DFT results

HSE06-D3(BJ)//r2SCAN+rVV10 with a CCSD(T) cluster correction run on SiO2(101) (α-cristobalite, 4.9 single silanols/nm²), reaction O-SiHCl2* + H → O-SiCl2* + H2 (hydrogen abstraction by a radical; following O-H* + SiHCl3 → O-SiHCl2* + HCl; the grafted Si is bonded to one O of the surface), A_cell = 1.63 nm² (remark: not checked against measurements; no other adsorption site was searched) finished: reactant adsorption energy (negative if bound) = 0.00 eV